DFT results

* BaCa3C4O12 (#155): DFT (r2SCAN) (remark: elastically unstable) C11 118 GPa, C12 87.1 GPa, C13 55.4 GPa, C33 76.1 GPa, C44 17.3 GPa, C14 29.6 GPa